[r2SCAN on r2SCAN+rVV10 geometries] GaN(10-10), with one NH2 on each top Ga and one H on each top N, Cl atom (bonded to Hf; accepting an H bond from N; one of 2 alike) of intact adsorbed HfCl4, coverage 1.01 per nm²: Q_Bader of Cl (ground state) = -0.68 e, Bader charge on core-ionised Cl, counting the hole's positive charge = 0.04 e, adsorbate Bader electron gain in the core-hole state (overstates charge transfer) = 0.13, initial-state ΔBE(Cl 2p3/2) range across like atoms (max − min) = 0.12 eV
[r2SCAN+rVV10] a shorted capacitor of wurtzite Al0.67Sc0.33N (0001) between Ti-ended TiN(111) electrodes, 8 cation planes thick, ordered alloy with zigzag chains of the rarer cation, rock-salt TiN strained to fit the film, abrupt single-domain model, with Pt in place of the metal of the electrode's first plane at its top interface, polarized toward the top interface, planes counted from the interface that the polarization points away from (remark: not checked against measurements; the electrode is strained by up to 5.6%; an electrode reconstructed): out-of-plane polar displacement of cations relative to anions in cation layer 1 = 0.64 angstrom, out-of-plane polar displacement of cations relative to anions in cation layer 2 = 0.54 angstrom, out-of-plane polar displacement of cations relative to anions in cation layer 3 = 0.55 angstrom, out-of-plane polar displacement of cations relative to anions in cation layer 4 = 0.55 angstrom, out-of-plane polar displacement of cations relative to anions in cation layer 5 = 0.54 angstrom, out-of-plane polar displacement of cations relative to anions in cation layer 6 = 0.55 angstrom
[r2SCAN+rVV10] a single Mn adatom at a close-packed step of Rh(100) (remark: this method missed its lab check on metal adatoms; the program warned about an electronic state; the slab's magnetism may be an artefact): energy change on adsorbing a free atom at the step's foot (negative if bound) = -4.656 eV
[HSE06 on r2SCAN geometries] amorphous In-Ga-Zn oxide (In:Ga:Zn = 2:1:1), In atom (bonded to 5 O; 3.07 Å from the defect) at interstitial H (charge +1; as a hydroxyl; nearest metals Ga at 2.4 Å, Ga at 2.6 Å, Ga at 2.8 Å, In at 3.1 Å and Zn at 3.1 Å) (remark: such values missed their lab check, which had only other elements; a learned potential made the glass; the sign means little, as η is near 1): ¹¹⁵In nuclear quadrupole coupling constant (C_Q) = -148 MHz
[DFT-HSE06] galena (lead sulfide) (Fm3̄m), lithium at the lead position: nearest-neighbor Li-S distance (charge state -1) = 2.56 angstrom, displacement of Li from the lattice site in charge state -1 = 0.51 angstrom
[rev-vdW-DF2] bare Mo(110), band of the rock of CH3 bonded to N (the 3rd highest in wavenumber of 4 such; one mode per cell) at the reacting site before the step NMe2* → MeN=CH2* + H* (earlier: NMe2 is adsorbed alone), 1.1 nm² cell (remark: such values missed their lab check in r2SCAN+rVV10): harmonic vibrational frequency = 1040 1/cm
[r2SCAN ΔSCF] amorphous In-Ga-Zn oxide (In:Ga:Zn = 2:1:3), Zn atom (neighbours O at 1.98, 1.99 and 2.00 Å; H at 1.61 Å; nearest metal Zn at 2.71 Å; 1.61 Å from the defect) at interstitial H (charge -1; as H on metal; nearest metals Zn at 1.6 Å, In at 1.9 Å, In at 3.1 Å, In at 3.3 Å and Zn at 3.5 Å) (remark: not checked against measurements; a learned potential made the glass; usually not the lowest form at this charge; without the cell's charged background, about 0.2 eV higher per unit of positive charge): ΔEB(Zn 2p) with respect to the pristine-film Zn average = 0.16 eV
[HSE06 ΔSCF on r2SCAN+rVV10 geometries] clean m-HfO₂(001), surface O atom (bonded to 2 Hf, and to Si of the adsorbate; 0.1 Å above the adsorbate-free surface's top heavy atom) beside reacted SiMe3(NHSiMe3) (split into C3H10NSi (on Hf) and C3H9Si (on O)), 0.95 nm⁻² coverage (remark: its lab check passed, but had no case like this; the surface is metastable, as it has a lower form; other products may be lower): O 1s core ionization energy (relative to the vacuum level of the surface with no adsorbate, calibrated using one experimental peak) = 536.90 eV, O 1s core-level shift with respect to the substrate line = 0.86 eV
[PBEsol ΔSCF on HSE06 geometries] amorphous Al₂O₃ film on bixbyite-phase In₂O₃(001), O atom (bonded to 1 H at 0.98 Å and 2 Al at 1.84 to 1.90 Å; bonded to the added H; 1.7 Å into the amorphous Al2O3 from the interface) at W on In's site with added H (charge +3; spin moment 1 μB; at the interface) in a stack (remark: atoms' shifts narrowly missed their lab check; one small model of the interface; includes a wider rearrangement of the stack): initial-state term of ΔEB(O 1s) relative to the same atom in the defect-free model = 2.34 eV, final-state relaxation contribution to the O 1s BE shift vs. the same atom with no defect = 0.39 eV
[DFT-r2SCAN] amorphous In-Ga-Zn oxide (In:Ga:Zn = 3:1:1), O atom (neighbours Ga at 1.88 Å (which has 4 O), In at 2.16 Å (5 O), In at 2.19 Å (3 O), In at 2.40 Å (6 O); 2.51 Å from the defect) at an O vacancy holding two H (charge 0; as two H on metals; the missing O was bonded to 2 In and 1 Ga; nearest metals In at 1.8 Å, Ga at 2.0 Å, In at 2.9 Å, Zn at 3.1 Å and In at 3.3 Å) (remark: such values missed their lab check; a learned potential made the glass; includes a lasting rearrangement of the glass; the sign means little, as η is near 1): NQCC C_Q for ¹⁷O = 2.25 MHz, asymmetry ηQ of the quadrupole coupling tensor = 0.86
[DFT-r2SCAN] amorphous oxide of In and Ga in the atomic ratio 1:5, Ga atom (bonded to 4 O and 1 H; to 4 O without the defect; 1.81 Å from the defect) at an O vacancy holding two H (charge +2; as one H on metal and a hydroxyl; the missing O was bonded to 1 In and 2 Ga; nearest metals Ga at 1.8 Å, Ga at 1.9 Å, In at 2.3 Å, Ga at 3.1 Å and Ga at 3.3 Å) (remark: such values missed their lab check; a learned potential made the glass; the sign means little, as η is near 1): ⁷¹Ga quadrupole coupling C_Q (eQV_zz/h) = 10.7 MHz, asymmetry ηQ of the quadrupole coupling tensor = 0.99
[PBEsol ΔSCF on HSE06 geometries] SiO₂/Si(001) (biaxial strain: 1.5%, compressive), Si atom (bonded to 3 Si at 2.34 to 2.40 Å; 3.5 Å from the defect's centre; 7.6 Å into the Si from the interface) at a Si vacancy (charge -1; spin moment 1 μB; 7.7 Å into the Si from the interface) in a stack (remark: atoms' shifts narrowly missed their lab check; one small model of the interface; the mean of any spin-split line; the frozen core made Si's shifts 12% too large in test molecules; not converged with the cell's size): ΔBE(Si 2p) vs. the interior mean of defect-free Si = -0.64 eV
[DFT-r2SCAN] amorphous oxide of In and Zn in the atomic ratio 1:1, O atom (bonded to 3 In and 1 Zn; 3.06 Å from the defect) at interstitial H (charge -1; as H on metal; nearest metals Zn at 1.6 Å, In at 1.9 Å, Zn at 2.2 Å, In at 3.2 Å and In at 3.2 Å) (remark: such values missed their lab check; a learned potential made the glass; usually not the lowest form at this charge): NQCC C_Q for ¹⁷O = -1.87 MHz, asymmetry ηQ of the quadrupole coupling tensor = 0.63
[optB88-vdW on rev-vdW-DF2 geometries] clean Ni(111) single-crystal surface, ordered monolayer of the phosphonic acid C12H11O3P (R-PO(OH)2 → RPO3H* + ½ H2, R = biphenyl-4-yl), 3.85 molecules per square nanometre, with 2 in the computational cell (remark: this kind of calculation missed its lab check; such changes were mostly too negative; noisy by about 0.05 eV): work function shift ΔΦ on coating = -1.95 eV
[rev-vdW-DF2] reaction Ru(EtCp)(dmpd)* + O* → Ru(cyclo[C(CH2CH3)CCHCHCH])(dmpd)* + OH* on Ru(10-15) precovered with 5.9 O per nm², 1.69 nm² cell, dmpd: 2,4-dimethylpentadienyl (remark: this method missed its lab check on clean surfaces' barriers; the barrier may be far too high, as the path may not begin at the reactant's lowest pose; the layer rearranges into a higher form than its reference, and a lower one may exist; the search may have missed a lower arrangement of the layer; the clean surface was searched harder than the layer; the clean surface's cell may differ in width; it binds differently on the clean surface): change in apparent activation energy relative to the clean surface, both measured from the gas phase = 1.99 eV
[r2SCAN+rVV10] EtSH adsorbed on bare rutile GeO2(110), intact molecule, surface coverage 0.93 nm^-2 (remark: not checked against measurements; depends on the slab's thickness): adsorbate binding energy Eb (more negative = stronger binding) = -1.61 eV
[r2SCAN with a full core hole] amorphous oxide of Ga and Zn in the atomic ratio 1:1, O atom (neighbours Ga at 1.83 Å (which has 4 O), Zn at 1.94 Å (4 O), Zn at 2.02 Å (4 O); 3.4 Å from the defect) at an O vacancy (charge 0; the missing O was bonded to 1 Ga and 3 Zn; nearest metals Ga at 1.6 Å, Zn at 1.8 Å, Zn at 2.5 Å, Zn at 2.7 Å and Ga at 3.6 Å) (remark: such values missed their lab check; a learned potential made the glass): defect-induced shift of the same atom's O K-edge onset = -0.21 eV, O K-edge NEXAFS centroid shift referenced to the same atom without the defect = 0.32 eV
[DFT-r2SCAN] amorphous 2:3:1 indium-gallium-zinc oxide, Ga atom (with a share of the trapped electrons; neighbours O at 1.91, 1.93 and 1.98 Å; nearest metal Zn at 2.46 Å; 1.99 Å from the defect) at an O vacancy holding one H (charge -1; as H on metal; the missing O was bonded to 1 In, 2 Ga and 1 Zn; nearest metals Zn at 1.6 Å, Ga at 2.0 Å, Ga at 2.1 Å, In at 2.5 Å and Ga at 2.9 Å) (remark: a learned potential made the glass; it may ionize in a larger cell; metals trap two of the electrons, and in HSE06 such forms are almost never as stable as charge +1): additional s electron count in the atom's sphere compared with its defect-free value = 0.20
[DFT-r2SCAN] amorphous oxide of In and Zn in the atomic ratio 5:1, In atom (bonded to 5 O; 3.03 Å from the defect) at interstitial H (charge -1; as a hydroxyl; nearest metals Zn at 2.3 Å, Zn at 2.6 Å, In at 2.7 Å, In at 2.7 Å and In at 3.0 Å) (remark: such values missed their lab check, which had only other elements; a learned potential made the glass; it may ionize in a larger cell; metals trap two of the electrons, and in HSE06 such forms are almost never as stable as charge +1; includes a lasting rearrangement of the glass): ¹¹⁵In nuclear quadrupole coupling constant (C_Q) = 310 MHz, asymmetry ηQ of the quadrupole coupling tensor = 0.65
[DFT-HSE06] O vacancy near the SiO₂/4H-SiC(11̄00) interface, d = 5.5 Å from interface 1 into a-SiO₂, local coordination 2 × Si (remark: one site in one model; this method missed its lab check): U_eff (q = +1) = -0.60 eV
[DFT-r2SCAN] heavily doped AlSb (F-43m) with 3.12% substitution of Sb by C ([C] = 5.4×10²⁰ cm⁻³), ordered neutral dopants, r2SCAN+rVV10 lattice parameters of the pristine host, spin-orbit coupling neglected (remark: the same calculation in HSE06 missed its lab check): calculated change in Eg with doping (host-like valence edge to host-like conduction edge) = -0.054 eV
[DFT-r2SCAN] H-terminated Si(100)-(2×1) with 3.4 H per nm² replaced by F, one impact of a neutral 25 eV Ar atom, θi = 0°, b = 1.44 Å from F at +1.5 Å and 1.75 Å from Si at 0 Å relative to the top, T_slab = 0 K (remark: not checked against measurements; one trajectory, not a mean): total-energy difference, final state (relaxed slab, departed species at rest) minus initial state (undisturbed slab, free projectile) = 2.13 eV
[rev-vdW-DF2] elementary step SiH₃N(CH₃)₂* → N(CH₃)₂* + SiH₃* on the Si-terminated tetragonal MoSi₂(112) slab bearing 8.1 CO species per nm², simulation cell of 1.24 nm² in the surface plane (remark: this method missed its lab check on clean surfaces' barriers; the layer has a lower arrangement that the search missed; the surface itself rearranges; counts from the reactant's rearranged layer; the top may be too high, as its layer is in a higher form than the reactant's; may include a further rebuilding of the surface): saddle-point energy with respect to the gaseous reactant = 1.93 eV
[ωB97M-V/SMD//B3LYP-D4] Sc-O bond-breaking reaction in aqueous etching of Sc silicate by the F⁻ ion (cluster model Sc(OH)₂(H₂O)-OSi(OH)₃), 3 extra explicit H2O, [etchant] = 1 M, incoming ligand coordinates to the metal first (remark: this method missed its lab check; includes the metal's uptake of water; the metal may hold too few waters; forms with a further bridge, which can be much lower, were left out): ΔE_elec of the reactant complex vs. separated reactants = -136.1 kJ mol⁻¹, relative electronic energy of TS1 (Sc–F bond forming, separated reactants = 0) = -109.2 kJ mol⁻¹, electronic energy of INT1 (scissile bond intact, new group other than water bound to the metal) relative to the isolated reactants = -149.6 kJ mol⁻¹, TS2 electronic energy (2 × H transfer, vs. free reactants) = -103.4 kJ mol⁻¹, electronic energy of the second intermediate (bond intact, new non-water ligand on the metal) relative to separated reactants = -125.7 kJ mol⁻¹, ΔEel of the Sc–O bond-breaking transition state TS3 vs. separated reactants = -109.6 kJ mol⁻¹